{"formula": "Ga2AlAs3", "sg": "Cc", "xc": "GFN1-xTB (tight binding)", "shear modulus (VRH average) [GPa]": 27.97, "Hill-averaged Young's modulus [GPa]": 72.39, "highest Γ-point phonon frequency of the simulation cell [cm^-1]": 327.3, "total energy with respect to the Imm2-ordered phase [meV/atom]": -0.087}
{"formula": "vanadium cobalt silicide (VCoSi)", "sg": "#216", "xc": "GGA-PBEsol", "unit-cell parameter a [angstrom]": 5.375, "crystal density [g/cm³]": 5.901, "average distance from each atom to its closest neighbor [angstrom]": 2.327}
{"formula": "Ga4Al2P5As", "sg": "Pmm2", "case": "at 2 GPa", "xc": "GFN1-xTB (tight binding)", "atomic volume [Å3/atom]": 22}
{"formula": "Ta", "sg": "Im-3m", "xc": "GGA-PBEsol", "N(E) within ~0.2 eV of EF [states/eV per atom]": 1.303, "mean carrier speed at the Fermi energy [10⁵ m/s]": 6.131, "shear modulus (VRH average) [GPa]": 69.64, "Hill-averaged Young's modulus [GPa]": 188.0, "C11 [GPa]": 288.4, "C12 [GPa]": 169.6, "lab value": "shear modulus 70 GPa, Young's modulus 186 GPa (wire), C11 261 GPa (cubic, single crystal, 298 K, adiabatic), C12 161 GPa (bcc, single crystal, 298 K)"}
{"formula": "titanium vanadium oxide (TiVO4)", "sg": "#119", "case": "+2.4% equibiaxial strain in (001)", "xc": "GGA-PBE", "magnetization M [μ_B/atom]": 0.2}
{"formula": "cinnabar (mercury sulfide)", "case": "-1% equibiaxial strain in (0001)", "xc": "revPBE+D3(BJ)", "energy relative to the unstrained structure [meV/atom]": 0.643, "average in-plane normal stress (+ tensile, − compressive) [GPa]": -0.474}
{"formula": "B1 N2 Sc1", "sg": "#187", "xc": "TPSS", "remark": "doubtful: it includes the strain energy of another functional's geometry", "formation energy per atom [eV per atom]": 0.1}
{"formula": "titanium molybdenum nitride (TiMoN2)", "sg": "#166", "case": "at a pressure of 12 GPa", "xc": "GGA-PBE", "N(E) within ~0.2 eV of EF [states/eV per atom]": 0.529, "mean carrier speed at the Fermi energy [10⁵ m/s]": 5.527}
{"formula": "Ag1 H2 Li1 O2", "sg": "#28", "xc": "SevenNet-0 (machine-learned potential)", "remark": "doubtful: it relaxed to a cell whose proportions differ from the given one's by over 8%", "formation energy per atom [eV per atom]": -1.0}
{"formula": "AlBP2", "sg": "Pm", "case": "-1% uniaxial strain along [001]", "xc": "GGA-PBE", "atomic volume [Å3/atom]": 16}
{"formula": "FeCoNi", "sg": "I4mm", "case": "+2% biaxial strain in the (100) plane, other dimensions held", "xc": "GGA-PBEsol", "N(E) within ~0.2 eV of EF [states/eV per atom]": 1.133, "mean carrier speed at the Fermi energy [10⁵ m/s]": 2.575, "spin polarisation near the Fermi level [%]": -70.17, "maximum local spin moment [μB]": 2.645}
{"formula": "Co5Ag6Cu", "sg": "P3m1", "xc": "GGA-PBE", "magnetization M [μ_B/atom]": 0.7}